Simulation summary

According to PBEsol, randomly placed Al atoms on Ir sites in Al3Ir (space group P63/mmc) (6.2 per 100 lattice sites, or 25% of the Ir sites) (remark: the perfect host distorts too; the lattice partly rebuilt itself on relaxing; a cell changed shape, which a film might not allow) has a typical distance from Ir to the nearest Ir of 4.17 Å, a typical distance from Ir to the nearest Al of 2.50 Å and a typical distance from Al to the nearest Al of 2.66 Å. At the rev-vdW-DF2 level, beta-tungsten diphosphide shows an energy of a C2/m structure above this one of 0.017 eV/atom. At the optB88-vdW//rev-vdW-DF2 level, Al(CH3)2Cl2 adsorbed on Al/Ir-terminated IrAl(110) (remark: the same calculation in rev-vdW-DF2 missed its lab check; some starts fell apart, so it may be short-lived) shows a formation energy (against Al(s), CH4(g), HCl(g) and H2(g)) of -2.39 eV. At the r2SCAN level, a Si dangling bond backed by two O and one Si near the SiO2/Si(001) interface (model 2) (0.9 Å into the amorphous SiO2 from interface 1, total charge 0, reaction: Si-H + H2O → Si-OH + H2) (remark: one path at one site in one model; the products have a lower arrangement; only H's modes are counted; not checked against measurements) shows a zero-point correction to the forward barrier (with hydrogen) of -0.153 eV, a zero-point correction to the forward barrier (with deuterium) of -0.108 eV, a zero-point correction to the reverse barrier (with hydrogen) of -0.045 eV, a zero-point correction to the reverse barrier (with deuterium) of -0.032 eV, a zero-point correction to the reaction energy (with hydrogen) of -0.108 eV and a zero-point correction to the reaction energy (with deuterium) of -0.076 eV. At the r2SCAN level, a freestanding 1.81 nm (110) film of MoSi2 (molybdenum disilicide) (space group No. 139) (8-atomic-layer slab, ordered H adsorption on the top side at 5.6 × 10¹⁴ atoms/cm², conduction along [1-1-1] at 300 K, site-projected within atomic spheres) shows a share of the ballistic conductance (on the adsorbed H) of 0.2 %, a share of the ballistic conductance (layer 1 from the top, Mo/Si) of 41.5 %, a share of the ballistic conductance (layer 2 from the top, Mo/Si) of 3.7 %, a share of the ballistic conductance (layer 3 from the top, Mo/Si) of 3.3 %, a share of the ballistic conductance (layer 4 from the top, Mo/Si) of 3.7 % and a share of the ballistic conductance (layer 5 from the top, Mo/Si) of 4.0 %. According to a collision-limit estimate on PBE0-D3(BJ), the gas-phase reaction WCl(OiPr)5 → WCl(OiPr)4 + OiPr (remark: not checked against measurements) has a log10 of an upper bound on the high-pressure rate constant in s⁻¹ (200 °C) of -13.2, a log10 of an upper bound on the high-pressure rate constant in s⁻¹ (300 °C) of -7.2 and a log10 of an upper bound on the high-pressure rate constant in s⁻¹ (400 °C) of -3.0. At the r2SCAN+rVV10+SOC level, Sn on S's site in free-standing monolayer 2H-WS2 (remark: such values missed their lab check) shows a transition level above valence band (+1/0) of -0.03 eV, a transition level below conduction band (+1/0) of 1.74 eV, a transition level relative to the vacuum level (+1/0) of -5.76 eV, a transition level above valence band (0/-1) of 1.16 eV, a transition level below conduction band (0/-1) of 0.55 eV and a transition level relative to the vacuum level (0/-1) of -4.56 eV. According to PBEsol at r2SCAN's lattice, B on Si's site next to a vacancy of Si in diamond cubic Si (space group Fd-3m) (charge 0, Cs symmetry, local vibrational mode: the 2nd highest of 2) has a harmonic wavenumber (64-site cell, one k-point) of 682 cm-1. According to transition-state theory on rev-vdW-DF2//r2SCAN+rVV10, the reaction Ru(tmm)(CO)3 → Ru(tmm)(CO)2* + CO (Ru(tmm)(CO)3 = tricarbonyl(trimethylenemethane)ruthenium) at a full inhibitor layer of aniline (bound by aniline + OH* → C6H6N* + H2O; 4.5 per nm²), less one molecule per cell, on amorphous Al2O3 with 7.2 OH per nm² (1.11 nm² cell, gas at 10 Pa) (remark: not checked against measurements; from a constrained structure, not a true saddle; one patch of a glass that a learned potential made; the final products' energy is unknown; the slab has a lower form; with estimated vibrations) has a log10 of the net rate per site in s⁻¹, ignoring competing reactions (150 °C) of -39.7, a log10 of the net rate per site in s⁻¹, ignoring competing reactions (250 °C) of -32.2 and a log10 of the net rate per site in s⁻¹, ignoring competing reactions (350 °C) of -27.0. According to transition-state theory on r2SCAN+rVV10, one CO2 molecule in amorphous Si40C44H60 (SiC:H, [H] = 42 at.%) (one amorphous cell, at the diffusion path's bottleneck, nearest atom 1.73 Å from its center in the gas-free matrix, minimum penetrant–matrix distance O–H 2.02 Å) (remark: not checked against measurements; the glass is a bond-switching model; for the intact gas, which may also react with the glass; uncertain by an order of magnitude or more; a real film may be far more permeable) has a log10 of the permeability in mol/(m s Pa) (that cell's, dilute gas, 25 °C) of -35.2, a log10 of the permeability in mol/(m s Pa) (that cell's, dilute gas, 200 °C) of -28.2 and a log10 of the permeability in mol/(m s Pa) (that cell's, dilute gas, 400 °C) of -24.5. According to ωB97X-D3(BJ), gaseous SbClBr2 (name: dibromochloroantimony) has a harmonic wavenumber (mode 1 of 6 in ascending order) of 85 cm-1, a harmonic wavenumber (mode 2 of 6 in ascending order) of 105 cm-1, a harmonic wavenumber (mode 3 of 6 in ascending order) of 126 cm-1, a harmonic wavenumber (mode 4 of 6 in ascending order) of 271 cm-1, a harmonic wavenumber (mode 5 of 6 in ascending order) of 277 cm-1 and a harmonic wavenumber (mode 6 of 6 in ascending order) of 385 cm-1. At the DD-PBE0 on HSE06 geometries level, N on O's site in InGaZnO4 (space group P2/m) (Ga and Zn ordered in rows, charge 0, spin 1/2, on the O site with 2 Ga and 2 Zn at a mean 2.03 Å, about Cs symmetry, nucleus: Zn with 1 N at 1.98 Å and 3 O at 1.98 to 2.00 Å, 1.98 Å from the atom with the most spin) shows a quadrupole coupling eQVzz/h of ⁶⁷Zn of -12.4 MHz and a net spin on the atom (in its Voronoi cell) of 0.004 electrons. At the LC-ωPBE-D3(BJ)/SMD//B3LYP-D4 level, the reaction of HCl with Y(OH)F(H2O)–OY(OH)2(H2O) (model compound for Y2O3) that cleaves the Y–O linkage in aqueous solution (+3 explicit H2O, 1 M etchant in already associated form, alternative to the lowest route found, entering ligand binds the metal first) (remark: this method missed its lab check; the metal has fewer neighbors than in many solids, so may react far more easily than its film; the metal may hold too few waters; ωB97M-V's barriers on metals are below measured ones; forms with a further bridge, which can be much lower, were left out) shows a Gibbs energy barrier at 25 °C (largest rise from the reactants or any minimum reached first) of 51.3 kJ/mol. At the PBE0-D3(BJ) level, the gas-phase reaction SiH3(CH2Ph) → SiH2 + toluene shows a magnitude of the transition state's imaginary frequency of 1137 cm-1, a Si-H distance in the transition state (breaking bond) of 1.507 Å, a Si-C distance in the transition state (breaking bond) of 2.334 Å and a C-H distance in the transition state (forming bond) of 1.585 Å. According to transition-state theory on r2SCAN+rVV10, the reaction Hf(MeCp)2Me(OMe) → Hf(MeCp)2(OMe)* + Me* (Hf(MeCp)2Me(OMe) = methoxo(methyl)bis(methylcyclopentadienyl)hafnium) on bare W(110) (1.13 nm² cell, gas at 10 Pa) (remark: this method missed its lab check on sticking probabilities; a lower path may exist; crowded by its periodic images; the adsorbed molecule has a nearly broken bond; the saddle may be that of another motion) has a log10 of the net rate per site in s⁻¹, ignoring competing reactions (150 °C) of 4.1, a log10 of the net rate per site in s⁻¹, ignoring competing reactions (250 °C) of 4.1, a log10 of the net rate per site in s⁻¹, ignoring competing reactions (350 °C) of 4.0 and a log10 of the net rate per site in s⁻¹, ignoring competing reactions (450 °C) of 4.0. At the rev-vdW-DF2 level, CH3NCCH2 adsorbed on Si-terminated MnP-type RhSi(011) (axes b < a < c) shows a zero-point energy change on adsorption of 0.09 eV, a net Bader charge on the adsorbate of -1.04 e, a work function change on adsorption (one adsorbate per 1.58 nm²) of -0.55 eV and a highest harmonic wavenumber of the adsorbate of 3037 cm-1. At the PBEsol level, Ta_6 cluster on the clean TiC(100) surface (unreacted with the surface) (remark: the same calculation in r2SCAN+rVV10 missed its lab check; a larger cell may hold a lower, longer shape) shows an energy of the heaped or upright form less the flat-lying form of 0.93 eV. According to PBEsol on HSE06 geometries, interstitial Ir in α-quartz SiO2 (space group P3221) (charge +1, spin 1, about C2 symmetry, nucleus: Ir with 2 O at 2.08 Å, part of the defect and with the most spin) (remark: transition-metal guests' couplings missed their lab check; much of the isotropic part may be the PAW potential's error; the PAW potential made test molecules' isotropic parts too large; the orbital term is left out, and may be large; the isotropic part lacks core polarization) has an isotropic ¹⁹³Ir hyperfine coupling a of 464 MHz. According to TASK on r2SCAN geometries, the cubic stacking inclusion, four layers thick, on (0001) in CdSe (cadmium selenide) (space group No. 186) (two interfaces together, periodic repeat of 57 Å) (remark: not checked against measurements) has a calculated band gap narrowing of 0.049 eV, a valence band edge relative to the perfect crystal's of 0.016 eV and a conduction band edge relative to the perfect crystal's of -0.033 eV. According to r2SCAN-D4//rev-vdW-DF2, solid Ga2(C12H18N2O2)(Me)4 (C12H18N2O2 has SMILES CC([O-])=CC(C)=NCCN=C(C)C=C(C)[O-]) (molecular crystal, space group P-1, 1 formula unit per primitive cell, hypothetical packing copied from the Al analogue) (remark: the same calculation in rev-vdW-DF2 missed its lab check on differences between like compounds; melting and decomposition are ignored; this method overstates metal-organics' vapor pressures, on average over tenfold) has a log10 of the vapor pressure in Pa (25 °C) of -5.6, a log10 of the vapor pressure in Pa (125 °C) of 0.5, a log10 of the vapor pressure in Pa (175 °C) of 2.5, a log10 of the vapor pressure in Pa (225 °C) of 4.1 and a sublimation temperature at a vapor pressure of 1 Torr of 437 K. According to HSE06 on r2SCAN geometries, an O atom (bonded to 2 Ga and 2 Zn; to 2 Ga and 1 Zn without the defect; 3.01 Å from the defect) at an O vacancy (charge 0; the missing O was bonded to 1 Ga and 2 Zn; nearest metals Ga at 1.5 Å, Zn at 1.6 Å, Zn at 2.6 Å, Ga at 2.9 Å and Zn at 3.7 Å) in a-InGaZnO (In:Ga:Zn = 1:3:6) (remark: such values missed their lab check; a learned potential made the glass; includes a lasting rearrangement of the glass) has a quadrupole coupling C_Q of ¹⁷O of 2.02 MHz. According to r2SCAN, substitutional Mo on the Al site at the Σ3 (112)[1-10] symmetric tilt grain boundary of CsCl-type RuAl (1 solute atom per 0.87 nm²) (remark: not checked against measurements; the host has moments that may be an artifact) has a Rice-Wang change in the work of separation per solute atom (negative if embrittling) (solute left where the cleavage finds it) of 1.05 eV, a change in the work of separation per area (solute left where the cleavage finds it) of 0.19 J/m² and a free-surface segregation energy from a substitutional site in bulk RuAl (negative if bound) (solute left where the cleavage finds it) of 0.60 eV. At the r2SCAN-D4//ωB97X-D3(BJ) level, the gas-phase dissociation GeH2I → GeHI + H (remark: not checked against measurements) shows a bond dissociation energy at 0 K of 2.06 eV. According to harmonic transition-state theory on RPBE//rev-vdW-DF2, the reaction Al(CH3CH(CH2)CH3)3I* → Al(CH3CH(CH2)CH3)2I* + CH3CH(CH2)CH3* on Al-terminated γ-TiAl(110) has a log10 of the forward rate constant in s⁻¹ (200 °C) of 5.9, a log10 of the forward rate constant in s⁻¹ (300 °C) of 7.0, a log10 of the forward rate constant in s⁻¹ (400 °C) of 7.8 and a log10 of the backward rate constant in s⁻¹ (300 °C, per site at unit coverages) of 6.1.